Calculated properties

Within PBEsol on r2SCAN geometries, Cu diffusion by exchange with a vacancy in VN (vanadium nitride) [P-6m2] (occupying the N lattice site, associated with a missing N atom) (remark: not checked against measurements) is found to have an impurity–vacancy binding energy (positive if attractive) of 0.47 eV.

bond scission in CHC* yielding C2* + H* on hexagonal MoSi2(10-11) terminated by Si atoms was studied in RPBE//rev-vdW-DF2 (remark: not checked against measurements), where its reaction energy at infinite separation of the adsorbed species equals 1.09 eV.

Within ωB97M-V/SMD//B3LYP-D4, the Si–N bond-breaking reaction between OH⁻ and a cluster mimicking silicon nitride (Si(NH2)F2-N(SiH3)2) under aqueous conditions (3 additional explicit water molecules, 1 M etchant, associative pathway, not the lowest path found) (remark: this method missed its lab check; ωB97M-V's Si-N barriers are far below those from measured etch rates) is found to have a Gibbs free energy of activation ΔG‡ at 25 °C for the greatest climb from the reactants or any previously reached minimum of 66.6 kJ mol⁻¹.

The reaction Hf(NMe2)4 → C8H23HfN4* + H* (by C-H scission; Hf(NMe2)4 = tetrakis(dimethylamido)hafnium) at a full inhibitor layer of butanoic acid (bound by nPrCOOH → C4H7O2* + ½ H2; 6.3 per nm²), less one molecule per cell, on bare (0001) face of ruthenium (lateral cell area: 1.57 nm²) was studied in r2SCAN+rVV10 (remark: not checked against measurements), where its saddle-point energy relative to the isolated reactants equals 1.68 eV, its E_a from the adsorbed state equals 2.28 eV and its shift of the transition-state energy by the inhibitor, inhibited less uninhibited surface, each at its best site equals 5.25 eV.

An O atom (bonded to 4 Zn; to 1 In and 3 Zn without the defect; 3.00 Å from the defect) at an O vacancy holding one H (charge -1; as H on metal; the missing O was bonded to 1 Ga and 3 Zn; nearest metals Ga at 1.7 Å, Zn at 2.0 Å, Zn at 2.5 Å, Zn at 2.6 Å and Zn at 3.3 Å) in In-Ga-Zn oxide (amorphous, 1:1:4 metal atomic ratio) was studied in r2SCAN (remark: such values missed their lab check; a learned potential made the glass; it may ionize in a larger cell; metals trap two of the electrons, and in HSE06 such forms are almost never as stable as charge +1; includes a lasting rearrangement of the glass), where its ¹⁷O C_Q equals 3.31 MHz and its EFG asymmetry parameter η equals 0.85.

Within r2SCAN, one added water molecule (whole or as two hydroxyls) in amorphous In-Ga oxide (In:Ga = 1:2) (Fermi level at the conduction band minimum, against water vapour) (remark: a learned potential made the glass; not checked against measurements, and a related check on crystals missed; without dispersion) is found to have a standard deviation over sites beside voids of the formation energy (charge 0, as two hydroxyls) of 0.47 eV and a standard deviation over sites beside voids of the formation energy (charge 0, as a whole molecule) of 0.33 eV.

charge-compensated Cd-doped tetragonal ZrO2 (P42/nmc) with Cd on 3.12% of cation sites and vacancies on 1.56% of O sites (unstressed, disorder represented by a single Zr31CdO63 quasirandom cell) was studied in r2SCAN+rVV10 (remark: not checked against measurements), where its arithmetic mean of the Voigt and Reuss bulk moduli equals 189 GPa and its shear modulus G (VRH) equals 72 GPa.

Within r2SCAN+rVV10, MoCl5 on the siloxane-terminated α-quartz SiO2(0001) surface (not dissociated, surface concentration 0.70E14 cm-2) (remark: not checked against measurements) is found to have an adsorption energy E_ads (negative = exothermic) of -0.43 eV.